{"compound": "OH-terminated amorphous SiO₂ (4.1 OH nm⁻²)", "system": "reaction Ru(PhEt)(Et-chd) → Ru(PhEt)* + Et-chd (Ru(PhEt)(Et-chd) = (1-ethyl-1,4-cyclohexadiene)(ethylbenzene)ruthenium) at a full inhibitor layer of trimethoxy(propyl)silane (bound by Si(nPr)(OMe)3 + H* → SiC5H13O2* + CH4O; 2.8 per nm²), 1.45 nm² supercell, gas pressure 10 Pa", "method": "transition-state theory on r2SCAN+rVV10", "remark": "not checked against measurements; crowded by its periodic images; from a constrained structure, not a true saddle; one patch of a glass that a learned potential made; the final products' energy is unknown; the slab has a lower form; with estimated vibrations", "log10 of the site-normalized net reaction rate in s⁻¹ at 150 °C, with competing channels neglected": -66.2, "log10 of the site-normalized net reaction rate in s⁻¹ at 250 °C, with competing channels neglected": -54.0, "log10 of the site-normalized net reaction rate in s⁻¹ at 350 °C, with competing channels neglected": -45.6}